First-principles data

- aqueous [Ga(C3H4N2)(H2O)5]³⁺, octahedral, singlet, ligand bound by 1 ring N, protonated at ring N; ligand, in any protonation state: imidazole: B3LYP-D4/C-PCM with 12 explicit outer waters average distance from gallium to the nitrogen donor in the ligand's ring 2.006 angstrom, average Ga–Ow bond distance 2.017 angstrom, number of H-bonds donated by the solute to the outer waters 11, number of H-bonds accepted by the solute from the outer waters 0.00
- [Ga(CH₃N₅)₂(OH)₂(H₂O)₂]+ in water, octahedral, singlet, ligand bound by 2 ring N, protonated at ring N ×2; ligand, in any protonation state: 5-aminotetrazolate: B3LYP-D4/C-PCM with 12 explicit outer waters (remark: a structure keeps a stray imaginary mode) average distance from gallium to the nitrogen donor in the ligand's ring 2.095 angstrom, mean Ga–O(hydroxido) bond length 1.918 angstrom, average Ga–Ow bond distance 2.107 angstrom, number of H-bonds donated by the solute to the outer waters 9, number of H-bonds accepted by the solute from the outer waters 4